Computed values

## GeS2 in I-42d, Ge vacancy, in the growth that favours it most
r2SCAN with HSE06 band edges results
remark: further charges may be stable
E_form at the VBM (q = -4): 14.29 eV

## β-gallium(II) selenide, gallium-site vacancy
r2SCAN+rVV10 with HSE06 band edges results
remark: further charges may be stable
zero-phonon line for hole capture in charge state -2: 1.67 eV
Franck–Condon shift for hole capture at charge -2: 0.40 eV
avg. phonon energy (h⁺ capture at q = -2): 12 meV
lower bound on the electron–phonon coupling strength (Huang–Rhys S) for hole capture at defect charge -2: 33.9
classical nonradiative hole-trapping barrier (defect charge -2 before capture): 1.02 eV
luminescence peak if a centre of charge -2 captures a hole radiatively: 1.27 eV

## YCrB4 in Pbam, (211) surface, ending in YCrB4 over YCrB4
r2SCAN meta-GGA results
outward relaxation of surface Y atoms relative to the slab center: 0.09 Å
outward relaxation of surface Cr atoms relative to the slab center: -0.07 Å

## CuAlTeSe in Cc, (11-1) surface, ending in Se over Al, from the bulk band edges
HSE06 hybrid DFT results
conduction band minimum below the vacuum level: 3.44 eV

## lithium strontium phosphide LiSrP in P63/mmc, (0001)-oriented surface, top layer half a layer of Sr, then LiP, from the bulk band edges
HSE06 hybrid DFT results
remark: The ionisation energy lies outside the usual range, so it may be wrong
ionization potential: 1.75 eV

## Ca3In2As4 in Pnnm, La on Ca's site, site 4g at 0.28 0.2 0, in the growth that favours it most
r2SCAN+rVV10 with HSE06 band edges results
midgap formation energy: 0.52 eV

## yttrium tungsten nitride YWN2 in Pnma, (112)-oriented surface, top layer N, then N and YW
r2SCAN meta-GGA results
vacuum work function: 3.59 eV

## scandium carbide Sc4C3 in I-43d, interstitial carbon, at the defect's most favorable μ limit
r2SCAN with HSE06 band edges results
remark: further charges may be stable
midgap formation energy: 0.88 eV

## skutterudite iridium triphosphide in Im-3, silicon replacing phosphorus
HSE06 hybrid DFT results
acceptor ionization energy (0/-): 0.00 eV
(0/-) defect level below the bottom of the conduction band: 0.72 eV

## Y3Al5O12 garnet, tantalum replacing yttrium
HSE06 hybrid DFT results
(2+/+) defect level above the top of the valence band: 3.47 eV
(2+/+) defect level below the bottom of the conduction band: 2.83 eV
(+/0) defect level above the top of the valence band: 4.96 eV
donor ionization energy (+/0): 1.34 eV
acceptor ionization energy (0/-): 6.13 eV
(0/-) defect level below the bottom of the conduction band: 0.18 eV

## HgZnS2 in P-4m2, Al on Zn's site, in the growth that favours it most
r2SCAN with HSE06 band edges results
midgap formation energy: -0.30 eV

## CuInSiS4 in I-4, tin replacing indium
HSE06 hybrid DFT results
(+/0) defect level above the top of the valence band: 1.69 eV
donor ionization energy (+/0): 1.03 eV
acceptor ionization energy (0/-): 1.88 eV
(0/-) defect level below the bottom of the conduction band: 0.83 eV

## lanthanum palladium tin germanide LaPdSnGe in Cmcm, (131)-oriented surface, top layer Pd, then LaSn
r2SCAN meta-GGA results
vacuum work function: 3.91 eV

## strontium tantalum fluoride SrTaF7 in P21/m, (10-1)-oriented surface, top layer F, then 2 F, from the bulk band edges
HSE06 hybrid DFT results
ionization potential: 11.19 eV

## Zr5FeSb3 in P63/mcm, (10-10) surface, ending in 2 Sb over 2 Zr
r2SCAN meta-GGA results
local magnetic moment of the topmost Fe atoms: 2.34 Bohr magnetons

## cesium erbium cadmium telluride CsErCdTe3 in Cmcm, erbium-site vacancy
r2SCAN+rVV10 with HSE06 band edges results
remark: further charges may be stable
number of unpaired electrons outside 4f shells in charge state +1: 0.00
number of unpaired electrons outside 4f shells in charge state -1: 0.00
number of unpaired electrons outside 4f shells in charge state -2: 1
number of unpaired electrons outside 4f shells in charge state -3: 0.00